Simulation summary

At the DFT (LDA) level, a neutral carbon vacancy defect (Va$_\text{C}$) (site 3 of 3) in monoclinic V$_6$C$_5$ in C2/m, monoclinic (C-rich limit, 33-atom supercell) (remark: doubtful: it includes the strain energy of another functional's geometry) shows a defect formation enthalpy ΔH$_f$ of 1.75 eV.

According to DFT-PBEsol, a neutral aluminum-on-scandium antisite (AlSc) (site 1 of 2) in Al$_2$InSc$_3$N$_6$ in P2/m, monoclinic (24 atoms per supercell, pure elements as reference) has a defect formation enthalpy ΔH$_f$ of 1.51 eV.

According to DFT-PBEsol, a neutral titanium-on-tantalum antisite (TiTa) in AlTaTiN in P$\bar{6}$m2, hexagonal (32 atoms per supercell, pure elements as reference) has a defect formation enthalpy ΔH$_f$ of -1.17 eV.

According to DFT-r2SCAN, CrBaS$_3$ (10$\bar{1}$0) in P6$_3$/mmc, hexagonal (5.7 Å thin film) (remark: doubtful: it includes the strain energy of another functional's geometry) has an E$_{surf}$ of 0.30 J m⁻².